DFT results

With AM05, we obtain for Pb$_2$MoWO$_8$ [No. 82] (at the lattice parameters of Ba$_2$MoWO$_8$) a calculated minimum direct band gap of 3.345 eV.

Calculations on Mg$_4$SnSiO$_8$ [No. 156] (uniaxial [1-100] strain of +2%) with GLLB-SC yield a calculated minimum direct band gap of 5.880 eV.

Calculations on C$_{52}$H$_{46}$O$_4$ [No. 2] (external pressure of 2 GPa) with r²SCAN+D3(BJ) (remark: doubtful: the cell isn't fully relaxed) yield a calculated minimum direct band gap of 2.027 eV.

With PBEsol, we obtain for Y2NiZnO6 [R-3] a calculated minimum direct band gap of 1.276 eV.

With GW (G₀W₀@HSE06), we obtain for a sheet of Al2TeSe a calculated minimum direct band gap of 3.845 eV.

Calculations on Ga5As2Sb3 [I-4m2] with GW (G₀W₀@r²SCAN) yield a calculated minimum direct band gap of 0.958 eV.

With HSE06, we obtain for Y$_3$InS$_6$ [No. 36] (uniaxial [100] strain of -0.75%) a calculated minimum direct band gap of 3.170 eV, an elastic strain energy of 0.536 meV/atom and a stress along the uniaxial loading direction (positive for tension) of -0.899 GPa.

Calculations on Ca6SnSiNF [F-43m] with HSE06 yield a calculated minimum direct band gap of 0.649 eV.

With PBEsol, we obtain for Y$_2$ScAlO$_6$ [No. 148] a calculated minimum direct band gap of 4.369 eV.

Calculations on RbKH$_2$I$_4$ [No. 97] (uniaxial [100] strain of -1.5%) with r²SCAN yield a calculated minimum direct band gap of 4.212 eV.

With DD-PBE0, we obtain for carbon disulfide (CS$_2$) [No. 60] (external pressure of 2 GPa) a calculated minimum direct band gap of 4.399 eV.

Calculations on In$_4$Al$_2$NAs$_5$ [No. 156] (-1% equibiaxial strain in (0001)) with PBE0 (remark: doubtful: the run may have ended in a false, metastable or unconverged electronic or spin state) yield a calculated minimum direct band gap of 0.582 eV.

With HSE06, we obtain for Cd3Zn3Se5Te [P3m1] (-0.8% biaxial strain in the (0001) plane) a calculated minimum direct band gap of 1.334 eV, an elastic strain energy of 1.257 meV/atom and an average in-plane stress (σ$_{xx}$ + σ$_{yy}$)/2 (tensile > 0) of -0.774 GPa.

Experimentally, GaP0.5As0.5 (alloy, F-43m) has a smallest direct gap of 2.04 eV (polycrystal, 1e+17 carriers per cm³, 300 K, electroreflectance). Calculations on Ga$_2$PAs [No. 8] with HSE06 yield a calculated minimum direct band gap of 2.052 eV.

Calculations on Cd$_7$S$_5$Se$_2$ [No. 12] with r²SCAN yield a calculated minimum direct band gap of 0.628 eV.

With HISS, we obtain for Sn$_2$PtS$_6$ [No. 12] (external pressure of 6 GPa) a calculated minimum direct band gap of 2.429 eV and a harmonic mean of the directional hole effective masses of 0.502 m0.

Calculations on Ba$_2$GeTe$_3$ [No. 164] with rVV10 yield a calculated minimum direct band gap of 1.232 eV.

With HSE06, we obtain for CsIrS2 [R3m] a calculated minimum direct band gap of 2.486 eV, a harmonic mean of the directional hole effective masses of 0.867 m0, a Voigt–Reuss–Hill shear modulus of 42.82 GPa, a Hill-averaged Young's modulus of 108.2 GPa, an elastic tensor component C$_{11}$ of 169.2 GPa and an elastic tensor component C$_{12}$ of 53.79 GPa.

Calculations on Ga$_4$Al$_4$Se$_7$S [No. 156] with LDA yield a calculated minimum direct band gap of 0.948 eV.

With TASK, we obtain for Sn3Ge3Cl16 [P1] a calculated minimum direct band gap of 2.466 eV.

Calculations on Ca$_4$SiGeO$_8$ [No. 65] with mBEEF yield a calculated minimum direct band gap of 4.687 eV.

With LDA, we obtain for MgPb$_4$SSe$_4$ [No. 87] (remark: doubtful: the k-points may have missed a band edge, or a crossing of bands) a calculated minimum direct band gap of 0.905 eV.

Calculations on Na4AlGa3O8 [P1] (on the lattice of Cu4AlGa3O8) with evGW0@PBEsol yield a calculated minimum direct band gap of 6.388 eV.

Calculations on Ag$_6$GeSO$_8$ [No. 141] ([100], [001] shear strain component = +4.5%) with HSE06 yield a calculated minimum direct band gap of 0.793 eV.

With RS-DDH, we obtain for C$_6$H$_4$Br$_2$S [No. 14] (external pressure of 0.5 GPa) a calculated minimum direct band gap of 4.455 eV.

With rev-vdW-DF2, we obtain for Zr$_2$PtS$_6$ [No. 162] (-1% equibiaxial strain in (0001)) a calculated minimum direct band gap of 1.257 eV.

Calculations on Hf$_3$ZrS$_7$Se [No. 156] with LDA yield a calculated minimum direct band gap of 0.986 eV.

Calculations on KTi₂NbO₆ [C2/m] with PBEsol yield a calculated minimum direct band gap of 0.433 eV.

Calculations on strontium nitride (Sr$_3$N$_2$) [No. 12] (uniaxial [100] strain of -1.5%) with HSE06 yield a calculated minimum direct band gap of 1.706 eV.

With HSE06+D3(BJ), we obtain for C$_4$H$_6$AuF$_6$N$_2$P [No. 205] (uniaxial [110] strain of -1%) a calculated minimum direct band gap of 5.884 eV.

Calculations on COTe [No. 160] with HSE06+D3(BJ) yield a calculated minimum direct band gap of 3.906 eV, a Voigt–Reuss–Hill shear modulus of 4.67 GPa, a Hill-averaged Young's modulus of 11.52 GPa, an elastic tensor component C$_{11}$ of 11.29 GPa, an elastic tensor component C$_{12}$ of 3.72 GPa and an elastic tensor component C$_{13}$ of 1.62 GPa.

With DD-RSH-CAM, we obtain for In$_2$GeCl$_6$ [No. 164] a calculated minimum direct band gap of 3.566 eV.